Q: What does PBE give for CdAgCa<sub>4</sub>Li<sub>2</sub> in R-3m, rhombohedral?
A: The mean density of states in a window of roughly ±0.2 eV centred on E<sub>F</sub> is 0.909 states/eV per atom, the polycrystalline shear modulus in the Voigt-Reuss-Hill approximation is 14.11 GPa, the E<sub>VRH</sub> is 36.01 GPa, the elastic modulus C<sub>11</sub> is 47.80 GPa, the elastic modulus C<sub>12</sub> is 17.71 GPa and the elastic modulus C<sub>13</sub> is 14.95 GPa.

Task: estimate the revTPSS result for Zn<sub>2</sub>Ge in Fm-3m, cubic.
Answer: mean density of states in a window of roughly ±0.2 eV centred on E<sub>F</sub> 0.198 states/eV per atom and mean Fermi speed 10.13 10⁵ m/s